First-principles data

dissociation of AlCl3(NH3) into AlCl2(NH3) and Cl in the gas phase
functional: ωB97M-V//ωB97X-D3(BJ)
remark: not checked against measurements
BDE at 0 K: 5.45 eV